Q: What does PBEsol give for LiNa2BN2 in I4/mmm (remark: doubtful)?
A: The orientationally averaged effective hole mass (harmonic average) is 2.629 mₑ.

Task: estimate the PBEsol result for Rb4RuO4 in C2/m (remark: doubtful: the gap is so narrow that the bands may be inverted).
Answer: orientationally averaged effective hole mass (harmonic average) 4.976 mₑ

Q: What does r²SCAN+rVV10 give for CsAuCaTe2 in Cmme?
A: The orientationally averaged effective hole mass (harmonic average) is 0.899 mₑ.

Q: What does HISS give for RbSnInBr6 in P312 (remark: doubtful)?
A: The orientationally averaged effective hole mass (harmonic average) is 6.740 mₑ.